Computed values

Na2O [Pn-3m, No. 224] (under 2 GPa) was studied in RPBE, where its calculated VBM–CBM gap equals 0.79 eV.
Within DFT (PBEsol), Hf4TiCN4 [R3m, No. 160] (ε_biax = -4.5% in the (0001) plane, all other strains zero) is found to have a density of states within about 0.2 eV of the Fermi energy of 0.275 states/eV per atom, a strain energy of 103.1 meV per atom and a half-trace of the in-plane stress tensor (compression negative) of -36.20 GPa.
Within EAM (force field), Fe2CoPdNi4 [Pmmm] is found to have a lowest zone-centre optic mode frequency (negative when imaginary) of 125.4 cm-1.
Within HSE06@PBE, wurtzite ZnSe [P63mc, No. 186] ((0001)-plane biaxial strain: +1%) is found to have a calculated VBM–CBM gap of 2.40 eV. In the lab, unstrained ZnSe (wurtzite, P63mc) shows a band gap of 2.8 eV.
Within PBE+rVV10L, LiBiO3 [R-3c, No. 167] (same cell size and shape as LiNbO3) is found to have a calculated lowest direct bandgap of 1.117 eV. Experimentally, unstrained LiBiO3 (Pccn) has an optical gap of 1.7 eV (diffuse reflectance).
Zn2GaAl3O8 [R-3m, No. 166] was studied in DFT (PBEsol), where its bulk modulus B equals 198 GPa.
BaLaTi2O6 [Fm-3m] (+1.12% shear strain between [001] and [110]) was studied in PET-OMat-S (machine-learned potential), where its strain energy equals 0.471 meV per atom and its shear component of the stress tensor equals 1.028 GPa.
ScSbTe3 [Cm, No. 8] (under 1 GPa) was studied in PBE+D3(BJ), where its a-axis lattice constant equals 13.84 Å, its unit-cell edge length b equals 3.984 Å, its c equals 10.06 Å, its theoretical density equals 6.601 g/cm^3 and its mean NN distance equals 2.924 Å.
Within PBE+D3(BJ), PSe [P-3m1] (+1.5% uniaxial strain along [11-20]) is found to have an a-axis lattice constant of 3.589 Å, a c of 20.64 Å, a theoretical density of 4.714 g/cm^3, a mean NN distance of 2.501 Å, a shortest P nearest-neighbour distance of 2.347 Å and a distance from phosphorus to the furthest atom in its first coordination sphere of 2.661 Å.
TaWC2 [R-3m] (-1.2% uniaxial strain along [1-100]) was studied in MACE-MPA-0 (machine-learned potential), where its average volume per atom equals 10.8 Å3/atom.
CaMg2AsBi [P3m1, No. 156] was studied in GW (G0W0@PBE), where its calculated VBM–CBM gap equals 1.24 eV.
ordered Si0.5Ge0.5 [R-3m, No. 166] (under uniaxial strain of +1% in the [0001] direction) was studied in DFT-LDA, where its a-axis lattice constant equals 3.895 Å, its c equals 19.25 Å, its theoretical density equals 3.967 g/cm^3, its mean NN distance equals 2.368 Å, its shortest Si nearest-neighbour distance equals 2.346 Å and its distance from silicon to the furthest atom in its first coordination sphere equals 2.390 Å.
Fe4AsP [P21/m] (no spin) was studied in WC, where its density of states within about 0.4 eV of the Fermi energy equals 1.528 states/eV per atom.
Within DFT (PBEsol), Ni2SnBi [P-6m2, No. 187] (under 4 GPa) is found to have a density of states within about 0.4 eV of the Fermi energy of 0.523 states/eV per atom.
Within PET-OMat-S (machine-learned potential), hcp Ir [P63/mmc] is found to have a bulk modulus B of 335 GPa. Measurements on Ir (fcc, Fm-3m) find a bulk modulus of 360 GPa (300 K, MgO pressure medium, to 35 GPa, XRD compression).
Within MACE-MPA-0 (machine-learned potential), In5As3Sb2 [I-4m2] (-1.6% biaxial strain in the (001) plane) is found to have a strain energy of 2.562 meV per atom and a half-trace of the in-plane stress tensor (compression negative) of -0.800 GPa.
Within r2SCAN+D3(BJ), LuYAl2O6 [Imm2, No. 44] (remark: doubtful) is found to have a hole effective mass (harmonic mean over directions) of 1.062 m_0.
VMoS2Se2 [P3m1, No. 156] ((0001)-plane biaxial strain: -0.75%) was studied in PBE+D3(BJ), where its DOS spin polarization near E_F equals -32.48 %, its highest spin moment of any atom equals 0.703 μ_B, its strain energy equals 1.593 meV per atom and its half-trace of the in-plane stress tensor (compression negative) equals -1.726 GPa.
Within DFT (PBE), Cu6GaSn [Pmm2] (remark: doubtful: it includes the strain energy of another functional's geometry) is found to have a formation energy per atom of -0.02 eV/atom.
RuCu2Al6 [I4/mmm] (at 4.5 GPa) was studied in rev-vdW-DF2, where its density of states within about 0.2 eV of the Fermi energy equals 0.415 states/eV per atom.
Within WC, BaPtGe [P-6m2] (on the lattice of BaPtSb) (remark: doubtful) is found to have a mean Fermi speed of 3.383 10⁵ m/s.
Sc2GaN3 [C2/m, No. 12] was studied in DFT (PBE), where its formation energy per atom equals -1.23 eV/atom.
Within MACE-MPA-0 (machine-learned potential), Pb5Hf4ZrO15 [Cmm2, No. 35] ((001)-plane biaxial strain: +2%) is found to have a strain energy of 8.256 meV per atom and a half-trace of the in-plane stress tensor (compression negative) of 4.310 GPa.
TaNb5N6 [Cm, No. 8] ((001)-plane biaxial strain: +3%) was studied in SCAN, where its density of states within about 0.4 eV of the Fermi energy equals 0.188 states/eV per atom.